With DFT-LDA, we obtain for the NbCoGe (100) surface [Pnma] (9.4 Å film) a workfunction of 4.93 eV. With vdW-DF3-opt2, we obtain for the (010) surface of K2AuAgO4 [Amm2] (10.7 Å film) a CBM depth below vacuum of 3.92 eV. Calculations on a nitrogen dopant on a phosphorus site (site 1 of 8) in Ga3Al3B2P8 [R3m] (1 in 24) with r2SCAN+D3(BJ) yield an energy of substitution of 0.16 eV. With HSE06+D3(BJ), we obtain for VBr2I [Cmcm] an average DOS within approximately ±0.4 eV of the Fermi level of 0.005 states/eV per atom and a max. atomic spin moment ms of 1.945 μ_B. With DFT-LDA, we obtain for Fe2Ni5 [C2/m] an average DOS within approximately ±0.2 eV of the Fermi level of 1.031 states/eV per atom, an electron spin polarization in an energy window around EF of -69.41 % and a max. atomic spin moment ms of 2.735 μ_B. With DFT (PBEsol), we obtain for a neutral sulfur vacancy defect in sodium sulfite [P-3] (36-atom cell, from the pure elements) a formation energy of 9.87 eV. Calculations on the Y2Ga2Se (11-20) surface [R-3m] (8.2 Å film) with DFT (PBEsol) yield a γ_surf of 1.30 J/m2. Calculations on a sodium dopant on a lithium site in KLi2LuSb2 [P-3m1] (1 in 18) with HSE06 hybrid DFT yield a computed widest DOS gap near the Fermi level EF of 1.081 eV and a computed energy separation between the highest filled and lowest empty states of 1.081 eV.